Computed values

DD-PBE0 on HSE06 geometries gives a nearest-neighbor Al_{Si}–Cr_{i} pair in silicon (charge +1, spin 2, about Cs symmetry, nucleus: Cr with 1 Al at 2.48 Å and 9 Si at 2.53 to 2.83 Å, part of the defect and with the most spin) (remark: transition-metal guests' couplings missed their lab check; the orbital term is left out, and may be large) an isotropic ⁵³Cr hyperfine coupling constant of 15.7 MHz and an anisotropic hyperfine constant b of ⁵³Cr (A∥ = a + 2b) of -2.81 MHz.
HSE06 hybrid DFT predicts that a Cr_{In} center in cubic indium oxide (charge 0, spin 3/2, on the In site with 6 O at a mean 2.18 Å, about S6 symmetry, nucleus: Cr with 6 O at 2.05 Å, part of the defect and with the most spin) (remark: transition-metal guests' couplings missed their lab check; the orbital term is left out, and may be large) has an isotropic ⁵³Cr hyperfine coupling constant of 29.3 MHz and an anisotropic hyperfine constant b of ⁵³Cr (A∥ = a + 2b) of -1.61 MHz.